compound  space group  case  functional  remark  E$_f$ [eV]
Ta$_6$W$_5$Mo  Immm, #71  neutral v$_\text{Ta}$ (next to 1 Mo and 7 W), 24-atom host supercell, chemical potentials taken from the elemental phases  r²SCAN  -  5.14
Y8SiAs4S3  R-3m  neutral As vacancy (site 2 of 2), 32-atom cell, from the pure elements  r²SCAN  -  4.25
MoPtNi$_2$  I4/mmm, #139  neutral v$_\text{Mo}$, 32-atom host supercell, chemical potentials taken from the elemental phases  GGA-PBEsol  -  1.28
LaPt4Ge12  Im-3  neutral Pt interstitial, 34-atom cell, from the pure elements  r²SCAN  -  0.07
CoCNO2H5Cl2  C2/c  neutral Cl vacancy, 48-atom cell, from the pure elements  r²SCAN+rVV10  -  3.27
CdZn$_2$S$_2$Se  P6$_3$mc, #186  neutral v$_\text{Se}$, 48-atom host supercell, chemical potentials taken from the elemental phases  r²SCAN+D4  -  3.65
In$_4$NAs$_2$Sb  R3m, #160  neutral Sb$_\text{In}$ (next to 1 As and 3 N), 32-atom host supercell, chemical potentials taken from the elemental phases  GGA-PBEsol  -  0.80
Heusler Ni$_2$CuSb  -  neutral Cu$_\text{Ni}$, 32-atom host supercell, chemical potentials taken from the elemental phases  GGA-PBEsol  -  0.60
ordered ZnS$_{0.75}$Te$_{0.25}$  Cm, #8  neutral O$_\text{i}$, 32-atom host supercell, chemical potentials taken from the elemental phases  r²SCAN+D3(BJ)-ATM  -  -0.30
Ti$_3$Nb$_3$Co$_7$  R3m, #160  neutral Co$_\text{Ti}$ (site 2 of 3), 52-atom host supercell, chemical potentials taken from the elemental phases  r²SCAN+rVV10  doubtful: it includes the strain energy of another functional's geometry  0.64
Tl$_2$TcCl$_6$  Fm-3m, #225  neutral Tl$_\text{Tc}$, 36-atom host supercell, chemical potentials taken from the elemental phases  r²SCAN  -  0.38
PuRh3  Pm-3m  neutral Pu vacancy, 32-atom cell, Pu-rich  vdW-DF2  doubtful: it includes the strain energy of another functional's geometry  -8.81
HfZr$_4$TiN$_6$  P3m1, #156  neutral v$_\text{Zr}$ (site 2 of 4), 36-atom host supercell, chemical potentials taken from the elemental phases  r²SCAN  -  2.87
MoVS3Se  P3m1  neutral Mo vacancy (next to 6 S), 36-atom cell, from the pure elements  r²SCAN+rVV10  doubtful: it includes the strain energy of another functional's geometry  6.49
Sb2S2Se  C2/m  neutral S vacancy (2-fold site), 30-atom cell, from the pure elements  rVV10  -  1.53
Ga$_6$AlP$_5$As$_2$  Cm, #8  neutral v$_\text{As}$ (site 2 of 2), 42-atom host supercell, chemical potentials taken from the elemental phases  PET-OMat-S (machine-learned potential)  -  2.91